{"formula": "rhombohedral YOF", "case": "P_F defect", "xc": "DFT (r2SCAN)", "no. of unpaired electrons for defect charge +6": 0.0, "no. of unpaired electrons for defect charge +4": 0.0, "no. of unpaired electrons for defect charge +2": 0.0, "no. of unpaired electrons for defect charge 0": 0.0, "no. of unpaired electrons for defect charge -1": 1, "no. of unpaired electrons for defect charge -2": 0.0}